Computed values

According to HSE06 on r²SCAN geometries, a recoiling Ga atom in ordered In0.5Ga0.5As (CuAu-ordered zinc blende structure, bonded to 4 As, 144-atom cell at 0 K, kicked along [0.79 -1 -0.08], 30° from pointing at a bonded neighbour, on a line that passes 0.6 Å from the Ga atom 4.1 Å ahead, one trajectory after a recoil of 13.1 eV) (remark: not checked against measurements) has a trajectory's peak potential energy above that of the defect-free crystal of 10.78 eV.